DFT results

A Si dangling bond (backed by two Si and one Ge, a centre of the Pb family) with added NH2 near the interface of SiO<sub>2</sub> on Si<sub>0.75</sub>Ge<sub>0.25</sub>(001) pseudomorphic to Si (distance from interface 1 into the Si<sub>0.75</sub>Ge<sub>0.25</sub>: 0.9 Å) was studied in DFT-r2SCAN (remark: one site in one model; the site was built around H, so may be tight; a lower structure may be missing; not checked against measurements), where its E<sub>pass</sub> with N<sub>2</sub> and H<sub>2</sub> molecules, E<sub>F</sub> at midgap of Si<sub>0.75</sub>Ge<sub>0.25</sub>, negative means exothermic equals -2.24 eV and its NH<sub>3</sub>-based passivation reaction energy with 1/2 H<sub>2</sub> by-product (negative if exothermic), Fermi energy at mid-gap of Si<sub>0.75</sub>Ge<sub>0.25</sub> equals -1.25 eV.